First-principles data

In experiments on bulk BaSe (NaCl structure, Fm-3m), the smallest direct gap is 3.66 eV (2 K, at X). HSE06@PBE predicts that the (1 1 0) facet of B1 BaSe (thickness t = 14.1 Å) has a calculated minimum direct band gap of 2.674 eV.
PBE predicts that neutral Si_Ge in ordered Ge0.25Si0.75 (#160) (in the silicon-rich limit, using a cell of 28 atoms) has an E_form of 0.00 eV.
HSEsol predicts that the (11-20) facet of ZnHgSSe (#156) (thickness t = 4.0 Å) has an ionization energy of 6.59 eV.
In the lab, Al2O3 (sapphire, R-3c) shows a band gap of 9.0 eV. HSE06@PBE predicts that Al2O3 (aluminum oxide) (#152) has a calculated minimum direct band gap of 5.380 eV.
PBE+D3(BJ) gives CdMgCl4 (C2/m) a mean interlayer spacing ⟨d⟩ of 5.864 Å.
MACE-MPA-0 (machine-learned potential) predicts that Pb substituting for Al in α-LiAlO2 (R-3m) (under +1% of biaxial strain in the (0001) plane ({111} on the underlying cubic axes), 1 in 13) has a ΔE_sub of 8.97 eV.
PBE+D3(BJ) gives a 2D slab of rhombohedral Bi2Se3 (#166) (layer count 3) a cleaving energy of 0.41 J m-2.
PBEsol gives the (0 0 1) facet of cristobalite-type GeO2 (#92) (thickness t = 5.4 Å) an electron affinity (EA) of 6.02 eV.
PBEsol predicts that a 2D slab of PtS2 (platinum sulfide) has an ionization energy of 6.36 eV.
PBEsol gives intermetallic Pt2Pd2AlZn3 (#42) a density of states within about 0.4 eV of the Fermi energy of 0.238 states/eV per atom and an E_mix (ref. PtPdZn2 and PtPdAl2, both Pmmm) of -21.69 meV/atom.
Experiment gives Ni5Y (P6/mmm) a band gap of 0 eV (Haucke compound, a metal, no gap). revPBE predicts that CaCu5-type Ni5Y has a calculated bandgap energy of 0.00 eV.
r2SCAN gives a 2D slab of BiMnSbTe4 (#160) (1 monolayer) (remark: doubtful: it includes the strain energy of another functional's geometry) a heat of formation of -0.28 eV atom⁻¹.
LDA predicts that the (1 0 0) facet of ordered Ga0.5Al0.5N (#115) (thickness t = 4.7 Å) has an electron affinity (EA) of 4.27 eV.
PBE+D3(BJ) predicts that the (10-10) facet of wurtzite AlP (#186) (thickness t = 16.7 Å) has an ionization energy of 5.68 eV.
PET-MAD-S 1.6 (machine-learned potential) predicts that the (1 1 0) facet of intermetallic Li2PtGa (#216) (thickness t = 4.2 Å) has a γ_surf of 0.85 J m-2.
PBE gives vanadium incorporated on the Mo sublattice in intermetallic TiMoCoAl5 (#123) (1-in-4 replacement) a ΔE_sub of 0.19 eV.